First-principles data

- Au6In2Sn(100) slab in C2/m, 6.5 Å thick: hybrid DFT (HSE06) work function φ 4.2 eV
- Cr4AlTe8(001) slab in F-43m, 5.5 Å thick: HISS (remark: doubtful: this k-mesh is coarse for a metal) work function φ 5.5 eV
- Ba2Zn2Al(010) slab in C2/m, 7.4 Å thick: DFT (PBEsol) work function φ 2.0 eV
- Au2Ag2SnBi(100) slab in I4mm, 8.3 Å thick: SG4 work function φ 4.1 eV
- ScAgGa(10-10) slab in P-62m, 6.4 Å thick: DFT (r2SCAN) work function φ 3.9 eV
- LaRuCo2(11-20) slab in R3m, 8.3 Å thick: DFT (r2SCAN) work function φ 3.6 eV
- La5CS4(110) slab in I4/m, 6.4 Å thick: hybrid DFT (HSE06) work function φ 2.3 eV
- Mo2Ru4CuAl in R-3m, (11-20) surface, 10.6 Å film: BEEF-vdW work function φ 4.9 eV
- Ca3RhIn3Ge2(10-10) slab in P-62m, 19.0 Å thick: hybrid DFT (HSE06) work function φ 3.2 eV
- NdCoAsO(101) slab in P4/nmm, 3.5 Å thick: DFT (PBEsol) work function φ 4.0 eV
- Nb2V3Al(10-10) slab in P63/mmc, 12.7 Å thick: DFT (PBEsol) work function φ 4.2 eV
- YZrAs(100) slab in I4/mmm, 4.0 Å thick: r2SCAN+D3(BJ) work function φ 3.5 eV
- CaLa2Pt2PdSn3(010) slab in Amm2, 13.1 Å thick: hybrid DFT (HSE06) work function φ 2.7 eV
- TiSe(110) slab in Pnma, 9.0 Å thick: DFT (PBEsol) work function φ 4.0 eV
- Nb2WTiO8 in Cmmm, (100) surface, 10.2 Å film: DFT (r2SCAN) work function φ 4.0 eV
- CaCu4Zn4(101) slab in I4/m, 7.6 Å thick: vdW-DF-cx work function φ 3.7 eV
- MnNi5, (10-10) film, about 7 Å thick ({11-20} on the underlying hexagonal axes), with Pt for the outermost Ni: MS-B86bl work function φ 5.1 eV
- Ni3B(100) slab in Cmcm, 6.8 Å thick: DFT (PBEsol) work function φ 4.9 eV
- Sr2Ag2Ga(010) slab in C2/c, 12.1 Å thick: r2SCAN+rVV10 work function φ 3.0 eV
- Ge2Te3 in P-31m, nanosheet, 4-layer stack: hybrid DFT (HSE06) work function φ 5.2 eV
- Hf3P(100) slab in I-4, 10.6 Å thick: optB88-vdW work function φ 3.7 eV
- Ca2Pd3Sb2(100) slab in C2/m, 9.9 Å thick: hybrid DFT (HSE06) work function φ 3.6 eV
- Pd7Cu4Ga(10-10) slab in P-3m1, 7.3 Å thick: DFT (r2SCAN) work function φ 4.9 eV
- Rh2Ni3, (0001) thin film, parent-cubic {111} orientation, thickness of about 10 Å, with replacement of the outermost nickel by copper: PBEsol+SOC work function φ 5.1 eV